Calculated properties

cubic MnIn6Si2O9 (Fm-3m)
functional: r²SCAN
total magnetic moment per atom: 0.17 Bohr magnetons per atom

CrHf4NbN6 (P-3m1)
functional: HSEsol
total magnetic moment per atom: 0.17 Bohr magnetons per atom

antiperovskite GaFe3N (Pm-3m), ferromagnetic configuration
functional: revPBE
total magnetic moment per atom: 1.06 Bohr magnetons per atom

monoclinic PdCoFe4 (Pm), same cell size and shape as Fe4CoNi
functional: GGA-PBEsol
total magnetic moment per atom: 1.95 Bohr magnetons per atom